We ran HSEsol on intermetallic Sc₃CdGa₂ (space group No. 123) and found that its calculated band gap is 0.00 eV.